* free-standing (001) slab of monoclinic (P21/c) HfO$_2$ with 6 cation layers, p(2×1), clean surfaces, 1 substitutional Be at Hf sites with 1 O vacancy per 53 Å² cell, dopants in the surface cation layer: r2SCAN+rVV10 (remark: not checked against measurements) solution energy (taking up wurtzite BeO and giving off monoclinic HfO2) 0.466 eV per Be, change on doping in the vacuum-level step (face near the dopants minus far face) -0.20 eV